Compound & Symmetry & System & Functional & Remark & Result \\
\hline
orthorhombic MgNiSiO$_{4}$ & Pnma, orthorhombic & neutral O-site vacancy, at the O-rich extreme & r2SCAN+U & - & formation energy E$_{f}$ 5.9 eV \\
Pd8Ge3 & P-3 & - & DFT-r2SCAN & - & shear modulus 37 GPa; elastic modulus 102 GPa \\
Zr5Sb3S & P63/mcm & (0001) surface & r2SCAN+rVV10 & - & γ$_{surf}$ 1.4 J m-2 \\
hexagonal HfMoN$_{2}$(10-13) surface & P6$_{3}$/mmc, hexagonal & - & DFT-r2SCAN & - & γ$_{surf}$ 0.3 J m-2 \\
tetragonal Sm$_{4}$Cu$_{5}$P$_{7}$ & I-42m, tetragonal & - & DFT-r2SCAN & - & density ρ 6.73 g/cm³; energy above the convex hull of competing phases 78 meV atom⁻¹; N(E$_{F}$) 0.15 per eV per atom \\
rhombohedral Ba$_{4}$HfO$_{6}$ & R-3c, rhombohedral & - & r2SCANh & - & atomic volume 18 Å^3/atom \\
orthorhombic HfZr$_{2}$N & Cmc2$_{1}$, orthorhombic & interstitial F atom & DFT-r2SCAN & - & single-atom fluorine binding energy in the host 4.20 eV; effective volume of one added fluorine atom 3.0 Å3; ΔM$_{tot}$ of the cell on adding one F atom 0.00 Bohr magnetons \\
rhombohedral Ca$_{4}$IrO$_{6}$ & R-3c, rhombohedral & - & DFT-HSE06 & - & calculated band gap 1.3 eV \\
orthorhombic CaMnSnO$_{4}$ & Pnma, orthorhombic & - & r2SCAN+U & - & shear modulus 43 GPa; elastic modulus 113 GPa \\
tetragonal CdAl$_{2}$GeN$_{4}$ & I-42m, tetragonal & neutral N-site vacancy & DFT-r2SCAN & unsure & total magnetic moment difference (cell with one vacancy minus perfect cell) 0.00 Bohr magnetons \\
KLiO & Cmce & - & PBE0 & - & calculated E$_{g}$ (direct) 4.74 eV; density ρ 2.33 g/cm³; energy above the convex hull of competing phases 7 meV atom⁻¹ \\
monoclinic Sr$_{3}$CaRu$_{2}$O$_{9}$(201) surface & P2$_{1}$/c, monoclinic & - & DFT-r2SCAN & may be polar & γ$_{surf}$ 1.2 J m-2 \\